Formula & Theory & Remark & Barrier height from the adsorbed reactant to the transition state [eV] \\
\hline
the reaction BHN(CH3)2* → N(CH3)2* + BH* on Mo(110) & optB88-vdW//rev-vdW-DF2 & the same calculation in rev-vdW-DF2 missed its lab check & 1.34 \\
scission of surface-bound CHCCHCHCC into surface-bound CCHCHCC and CH on Ru(10$\bar{1}$1) & rev-vdW-DF2 & this method missed its lab check & 0.98 \\